Calculated properties

| crystal | case | method | remark | transition level below conduction band (+1/0) [eV] | transition level below conduction band (0/-1) [eV] | transition level above valence band (+1/0) [eV] | transition level above valence band (0/-1) [eV] |
|---|---|---|---|---|---|---|---|
| single N-for-O substitution in an amorphous InGaZnO4 model obtained by cooling at 270 K ps⁻¹ | oxygen position formerly bound to one gallium (1.89 Å) and three zinc atoms (2.04, 2.04, 2.10 Å) | r²SCAN | a learned potential made the glass; not checked against measurements, and a related check on crystals missed; a single hole may be bound too weakly; one site in one model; may include the glass's own relaxation | 0.41 | 0.46 | 0.92 | 0.87 |